With DD-PBE0 on HSE06 geometries, we obtain for a Mn–N defect pair (Mn$_{Ga}$–N$_{i}$) in wurtzite GaN (charge 0, spin 5/2, about C1 symmetry, nucleus: Ga with 4 N at 1.92 to 1.96 Å, 3.13 Å from the atom with the most spin) (remark: a state with opposed spins is lower; not HSE06's ground state; the isotropic part lacks core polarization) an isotropic ⁶⁹Ga hyperfine coupling a of 11.3 MHz and an axial ⁶⁹Ga hyperfine coupling b (A∥ = a + 2b) of 0.77 MHz.